[DFT-PBEsol] InGa5Sb6 [P2], Ti substituting for Ga (site 2 of 3), 1 in 10: ΔE_sub = 1.11 eV
[PET-OMAD-S (machine-learned potential)] Ti3Pt4Si4 [C2/m, #12], tin substituting for silicon (next to 6 Pt and 3 Ti), 1 out of 12: ΔE_sub = 1.71 eV
[PET-OMat-S (machine-learned potential)] chalcopyrite AISe, scandium substituting for silver, 1 out of 10: ΔE_sub = -1.91 eV
[MACE-MPA-0 (machine-learned potential)] barium yttrium tantalate [I4/m, #87], hafnium substituting for yttrium, 1 out of 4: ΔE_sub = -0.26 eV
[MACE-MPA-0 (machine-learned potential)] indium monoantimonide, mercury substituting for indium, 1 out of 16: ΔE_sub = 0.43 eV
[DFT-r2SCAN] Ti5Zn2Al [I4/mmm, #139], niobium substituting for titanium (next to 4 Al and 8 Ti), 1 out of 20: ΔE_sub = 0.07 eV
[DFT-HSE06] Sb2Se2Te [R3m], Ta substituting for Sb (next to 6 Se), 1 in 14 (remark: doubtful: it includes the strain energy of another functional's geometry): ΔE_sub = -0.26 eV
[r²SCAN+rVV10] TiVMoCo [P4mm, #99], aluminum substituting for cobalt, 1 out of 8 (remark: doubtful: it includes the strain energy of another functional's geometry): ΔE_sub = -1.84 eV